Simulation summary

## Bi3 Ga1 O6 (space group Cmc2_1)
r2SCAN results
EFG Vzz (Ga): -8.49 ×10²¹ V/m²
Ga quadrupolar asymmetry parameter ηQ: 0.73
magnitude of the Ga quadrupole coupling constant: 35.1 MHz
highest ν_NQR(Ga): 19.1 MHz

## In1 Mg5 Sc6 (space group Cmmm)
r2SCAN results
EFG Vzz (In): -1.22 ×10²¹ V/m²
In quadrupolar asymmetry parameter ηQ: 0.61
magnitude of the In quadrupole coupling constant: 22.7 MHz
highest ν_NQR(In): 3.67 MHz

## Cu2 La3 Pd4 (space group C2/m)
r2SCAN results
EFG Vzz (Cu): 6.42 ×10²¹ V/m²
Cu quadrupolar asymmetry parameter ηQ: 0.01
magnitude of the Cu quadrupole coupling constant: 34.2 MHz
highest ν_NQR(Cu): 17.1 MHz

## Mn4 Ta1 V3 (space group Pmmm)
r2SCAN results
EFG Vzz (Ta): -3.91 ×10²¹ V/m²
Ta quadrupolar asymmetry parameter ηQ: 0.46
magnitude of the Ta quadrupole coupling constant: 300 MHz
highest ν_NQR(Ta): 62.8 MHz

## Ga1 S8 Zr5 (space group C2/m)
r2SCAN results
EFG Vzz (Ga): -4.19 ×10²¹ V/m²
Ga quadrupolar asymmetry parameter ηQ: 0.29
magnitude of the Ga quadrupole coupling constant: 17.3 MHz
highest ν_NQR(Ga): 8.78 MHz

## Ag1 La1 Pd1 (space group Pnma)
r2SCAN results
EFG Vzz (La): -4.49 ×10²¹ V/m²
La quadrupolar asymmetry parameter ηQ: 0.61
magnitude of the La quadrupole coupling constant: 22.3 MHz
highest ν_NQR(La): 4.60 MHz
EFG Vzz (Pd): -11.5 ×10²¹ V/m²
Pd quadrupolar asymmetry parameter ηQ: 0.83

## Y2Ni4GeAs3 (space group P-4m2)
r2SCAN results
EFG Vzz (Y): -1.72 ×10²¹ V/m²
Y quadrupolar asymmetry parameter ηQ: 0.75
EFG Vzz (Ge): -11.3 ×10²¹ V/m²
Ge quadrupolar asymmetry parameter ηQ: 0.00
magnitude of the Ge quadrupole coupling constant: 53.5 MHz
highest ν_NQR(Ge): 8.91 MHz

## LiTlTiO3 (space group Cmcm)
r2SCAN results
EFG Vzz (Ti): 2.14 ×10²¹ V/m²
Ti quadrupolar asymmetry parameter ηQ: 0.57
magnitude of the Ti quadrupole coupling constant: 12.8 MHz
highest ν_NQR(Ti): 2.65 MHz